{"compound": "In₃K₂O₆Tl(001) surface", "space_group": "#12", "method": "DFT-r2SCAN", "remark": "may be polar", "surface energy σ [J/m^2]": 1.67}
{"compound": "cubic double perovskite Ba₂NaO₆Os(210) surface", "method": "DFT-r2SCAN", "surface energy σ [J/m^2]": 0.86}
{"compound": "Ga5Al3GeO14", "space_group": "Cm", "system": "(40-3) surface", "method": "DFT-r2SCAN", "remark": "may be polar", "surface energy σ [J/m^2]": 1.50}
{"compound": "NaPb14GdTe24", "space_group": "P1", "system": "(12-1) surface", "method": "DFT-r2SCAN", "surface energy σ [J/m^2]": 0.18}
{"compound": "Pb2Ir2O7", "space_group": "Fd-3m", "system": "(111) surface", "method": "DFT-r2SCAN", "remark": "may be polar", "surface energy σ [J/m^2]": 1.18}
{"compound": "InAlP2", "space_group": "Pmc21", "system": "(130) surface", "method": "r2SCAN+rVV10", "surface energy σ [J/m^2]": 0.91}
{"compound": "CdF₂Pb₂S₂(112) surface", "space_group": "#137", "method": "DFT-r2SCAN", "surface energy σ [J/m^2]": 0.34}
{"compound": "Al₆Fe₅Mn(132) surface", "space_group": "#65", "method": "DFT-r2SCAN", "surface energy σ [J/m^2]": 1.67}